First-principles data

Mg3WO6 (space group #148), W_Mg center by HSE -> (4+/3+) CTL above the VBM 2.66 eV, (4+/3+) CTL below the CBM 2.14 eV, (3+/2+) CTL above the VBM 3.06 eV, (3+/2+) CTL below the CBM 1.75 eV, (2+/+) CTL above the VBM 3.51 eV, (2+/+) CTL below the CBM 1.30 eV
zinc-blende GaAs (space group F-43m), C on As's site next to a vacancy of Ga by HSE (remark: C_As–v_Ga(0) can rearrange into a lower defect; the host may rearrange around C_As–v_Ga(0); C_As–v_Ga can rearrange into a lower defect) -> (0/−) CTL above the VBM 0.17 eV, (0/−) CTL below the CBM 1.18 eV